First-principles data

1. rhombohedral InCsBr2 in R-3m, +2.25% (0001) biaxial strain: CHGNet 0.3.0 (machine-learned potential) energy relative to the unstrained cell 0.923 meV/atom, mean in-plane stress, positive in tension 0.158 GPa
2. Na2Mg2PSb in P4mm: r²SCAN lattice constant a 4.465 Å, lattice constant c 7.283 Å, density 2.828 g/cm³, mean distance to the nearest neighbour 2.805 Å